With PET-MAD (a learned potential), we obtain for S migration along O–Si⁴⁺–NH (NH in place of O) in amorphous SiO2 (model E, around 31, Si–O–Si bond angles of 120° and 120°) an energy difference for the hop (final minus initial) of -0.387 eV and an E_mig of 1.38 eV.